First-principles data

| crystal | system | method | remark | result |
|---|---|---|---|---|
| CCCCC* fragmentation step giving CCC* + C2* on a RhAl(110) slab with an Al/Rh mixed termination | - | rev-vdW-DF2 | not checked against measurements | ΔrE for separately adsorbed species 0.37 eV |
| reaction CH₃C(O)NCH₂* + O* → CH₃C(O)NCH* + OH* on the Co(0001) surface | - | RPBE//rev-vdW-DF2 | not checked against measurements | ΔrE for separately adsorbed species 0.28 eV |
| CCHCHCHC* → CCHCHCC* + H* on Al/Ni-terminated NiAl(110) | - | rev-vdW-DF2 | not checked against measurements | ΔrE for separately adsorbed species 0.73 eV |
| Ru(CH₂CHCHCH₂)(CO)(a) → Ru(CH₂CHCHCH₂)(a) + CO(a) on the ruthenium (0001) surface | - | rev-vdW-DF2 | this method puts whole depositions too far uphill | ΔrE for separately adsorbed species 0.15 eV |
| pristine W(110) | reaction [C5H14NSi]* + HfI4 → I* + [C5H14NSi]HfI3* at a full inhibitor layer of (dimethylamino)trimethylsilane (bound by SiMe3(NMe2) → SiC5H14N* + ½ H2; 2.0 per nm²), cell footprint 1.48 nm² | rev-vdW-DF2//r2SCAN+rVV10 | not checked against measurements | reaction energy to the adsorbed products, relative to the separated reactants -0.29 eV |
| CH₃C(CH)CH* → CH₃C(C)CH* + H* on the Si-terminated Mo₃Si(110) surface | - | r2SCAN+rVV10//rev-vdW-DF2 | not checked against measurements | ΔrE for separately adsorbed species 0.28 eV |
| Si₀.₅Ge₀.₅(100)-(2×1), with one Cl on each dimer atom | etch step (*Ge)(*GeCl)(*Si)SiCl → the surface without it + SiCl2(g) (SiCl2 leaving, with its neighbour's Cl), simulation cell with a 1.22 nm² cross-section parallel to the surface | HSE06-D3(BJ)//r2SCAN+rVV10 | r2SCAN+rVV10 missed its lab check on desorption; for the first to leave a perfect terrace; one random arrangement of the alloy; other bonds change too | energy change of reaction through to fully separated products 4.55 eV |
| TiN (100), bare | reaction [C2H5O]* + MoCl5 → Cl* + [C2H5O]MoCl4 at a full inhibitor layer of ethanol (bound by EtOH → C2H5O* + ½ H2; 6.7 per nm²), cell footprint 1.78 nm² | optB88-vdW//r2SCAN+rVV10 | not checked against measurements; the separated products may be too high | E(separated products) − E(separated reactants) -0.48 eV |
| bare Cu(111) | reaction RuCp2 → C10H9Ru* + H* (by C-H scission; RuCp2 = bis(cyclopentadienyl)ruthenium) at a full inhibitor layer of butylphosphonic acid (bound by BuPO3H2 → PC4H10O3* + ½ H2; 5.4 per nm²), less one molecule per cell,, 1.48 nm² cell | r2SCAN+rVV10 | not checked against measurements; the inhibitors move aside, over an unknown barrier; the reference layer relaxed to a lower form | reaction energy to the adsorbed products, relative to the separated reactants 2.28 eV |
| reaction Mo(CH₂CHCH₂)₂* + O* → Mo(CH₂CHCH₂)* + CH₂CH(CH₂)O* on the Mo(110) surface | - | rev-vdW-DF2 | this method puts whole depositions too far uphill | ΔrE for separately adsorbed species 2.23 eV |
| CH₃O* → HCHO* + H* on the Al-terminated Al₃Ti(110) surface | - | r2SCAN+rVV10//rev-vdW-DF2 | not checked against measurements | ΔrE for separately adsorbed species 0.96 eV |
| cyclo[CCHCHCHCH]_ads → cyclo[CCCHCHCH]_ads + H_ads at the Al/Sc-terminated Al₃Sc(111) surface | - | optB88-vdW//rev-vdW-DF2 | not checked against measurements | ΔrE for separately adsorbed species -0.16 eV |